DFT results

DD-PBE0 on HSE06 geometries gives interstitial Ir in monoclinic HfO2 [P21/c] (charge +2, spin 1/2, about Ci symmetry, nucleus: Hf with 7 O at 2.04 to 2.26 Å, 3.78 Å from the atom with the most spin, mean of 2 alike) (remark: hardly checked against measurements for such a metal; the isotropic part lacks core polarization) an isotropic hyperfine coupling constant of ¹⁷⁷Hf of -1.76 MHz and a ¹⁷⁷Hf anisotropic hyperfine parameter b (A∥ = a + 2b) of -0.08 MHz.

DD-PBE0 on HSE06 geometries gives the complex formed by a lanthanum substitutional on zirconium and a titanium substitutional on hafnium in HZO [No. 7] (polar orthorhombic phase, Hf and Zr in alternate (001) planes, charge -2, spin 1/2, about C1 symmetry, nucleus: Hf with 7 O at 2.04 to 2.23 Å, 3.49 Å from the atom with the most spin) (remark: hardly checked against measurements for such a metal; the isotropic part lacks core polarization) an isotropic hyperfine coupling constant of ¹⁷⁷Hf of 5.29 MHz and a ¹⁷⁷Hf anisotropic hyperfine parameter b (A∥ = a + 2b) of 0.17 MHz.